DFT results

* ZrTiVN4 in Cmc21: DFT-PBEsol (remark: doubtful: the cell and its end members may not have kept one structure) formation energy referenced to the Cmcm phases of ZrTi2N4 and ZrV2N4 -11.01 meV/atom
* monoclinic Zr2Ti3VN8 in No. 8: DFT-HSE06 (remark: doubtful: the cell and its end members may not have kept one structure) formation energy referenced to the Cmcm phases of ZrTi2N4 and ZrV2N4 -15.30 meV/atom
* Zr2TiV3N8 in Cm: PET-OMat-S (machine-learned potential) (remark: doubtful: the cell and its end members may not have kept one structure) formation energy referenced to the Cmcm phases of ZrTi2N4 and ZrV2N4 -2.678 meV/atom